First-principles data

Within PBEsol at r2SCAN's lattice, a lanthanum-for-hafnium substitution adjacent to a boron-for-silicon substitution (La_Hf–B_Si) in hafnium silicate (space group I41/amd, tetragonal) (charge 0, Cs symmetry) is found to have an average distance between the defect B atom and 2 neighboring O atoms of 1.382 Å.